1. silicon mononitride [Cmc2_1]: DFT-PBE magnetization M 0.00 μB per atom
2. CsK2P [P-3m1]: DFT-r2SCAN calculated min. direct gap 0.72 eV
3. LuAgF4 [P3]: DFT-HSE06 magnetization M 0.00 μB per atom
4. iridium monophosphide [P6_3/mmc], no spin: DFT-PBE volume 15.0 Å³ per atom
5. Sr2CuRuO6 [Cm]: DFT-r2SCAN calculated bandgap energy 0.33 eV
6. AcMnO3 [Imma]: r²SCAN+U largest atomic magnetic moment 3.54 μB, μ_0M 0.74 T, magnitude of the spin polarisation P at the Fermi energy 100 %, energy of the lowest non-ferromagnetic order relative to the ferromagnetic state 118 meV per magnetic atom
7. Tm3GeO [Pm-3m]: DFT-PBE volume 19.5 Å³ per atom
8. HgRh2SnSe4 [P2/m]: DFT-r2SCAN B_0 67 GPa
9. UNiC2 [P4/nmm]: DFT-r2SCAN ΔH_f -0.20 eV atom⁻¹
10. Rb3La2Ir2O12 [P-4m2]: DFT-r2SCAN ΔH_f -1.70 eV atom⁻¹
11. Lu3O4Cl [R-3m]: DFT-r2SCAN volume 15.0 Å³ per atom
12. RbLu2NbO6 [C2/m]: DFT-HSE06 calculated min. direct gap 5.20 eV, crystallographic density D_x 7.42 g/cm³